First-principles data

CuTaZr (P4/nmm) by r2SCAN => ΔH_f 0.0 eV atom⁻¹
Ga2Au7Ag (I4/mmm) by r2SCAN => absorptive part of the interband relative permittivity at 0.5 eV 86, absorptive part of the interband relative permittivity at 0.75 eV 54, absorptive part of the interband relative permittivity at 1 eV 41, absorptive part of the interband relative permittivity at 1.25 eV 21, absorptive part of the interband relative permittivity at 1.5 eV 11, absorptive part of the interband relative permittivity at 2 eV 4.4
GaAuTi2 (P4/mmm) by r2SCAN => absorptive part of the interband relative permittivity at 0.5 eV 41, absorptive part of the interband relative permittivity at 0.75 eV 33, absorptive part of the interband relative permittivity at 1 eV 30, absorptive part of the interband relative permittivity at 1.25 eV 28, absorptive part of the interband relative permittivity at 1.5 eV 24, absorptive part of the interband relative permittivity at 2 eV 17
In2NiY (Cmcm) by r2SCAN => ħω_p 3.63 eV, √⟨v_F²⟩ 5.07 ×10⁵ m/s, λ × ρ_0 20.2 ×10⁻¹⁶ Ω m², lowest Drude plasma frequency 2.88 eV, highest plasma frequency ω_p in any direction 4.35 eV, resistivity scaling figure of merit ρλ for the best axis 14.2 ×10⁻¹⁶ Ω m²
Cu2Bi2O2SeS (P4mm) by r2SCAN shifted to the HSE06 gap => zero-frequency electronic refractive index 3.21, high-frequency dielectric constant 10.3, refractive index at 589 nm 3.77, birefringence Δn at long wavelengths 0.151, Δn(589 nm) 0.011, direct absorption edge (α = 1 μm⁻¹) 1.42 eV
CrTeBr (P3m1) by r2SCAN+rVV10 => 4p orbital population per Br atom (occupied states) 5.4, centroid of the occupied Br 4p PDOS (E_VBM = 0) -4.02 eV
GdSb2 (Cmce) by r2SCAN+rVV10 => electronic density of states N(E_F) with SO coupling 0.24 per eV per atom
UCs2OI5 (I4mm) by r2SCAN+U => absolute value of the nuclear quadrupole coupling constant of oxygen 0.271 MHz, position of the highest-frequency peak in the oxygen NQR spectrum 0.081 MHz
VSnMg2O6 (P1) by r2SCAN+U => C24 -1.1 GPa, C25 6.3 GPa, C26 0.1 GPa, C34 1.6 GPa, C35 -4.0 GPa, C36 3.1 GPa
C6H8N4S (C2/c) by r2SCAN+rVV10 => ΔE(VB1–VB2) 0.00 eV
InLaCa (P3m1) by r2SCAN => 5p orbital population per In atom (occupied states) 2.8, centroid of the occupied In 5p PDOS (E_F = 0) -1.09 eV
TcAg2NaF8 (P2/m) by r2SCAN+rVV10 => hole effective mass along the b axis 0.62 m_0, hole effective mass along [101] 2.1 m_0
Al3FeSr (Pm-3m) by r2SCAN => net spin moment 0.2 μB/atom
PuInNiO6 (P-31c) by r2SCAN+U => ΔE to next VB (same spin) 0.00 eV
InRhLa (C2/m) by r2SCAN => average QTAIM charge of La 1.36 e, average QTAIM charge of Rh -1.11 e, average QTAIM charge of In -0.25 e
CaPdAs (P-6m2) by r2SCAN => bulk resistivity times mean free path along the axis where the product is largest 20.7 ×10⁻¹⁶ Ω m²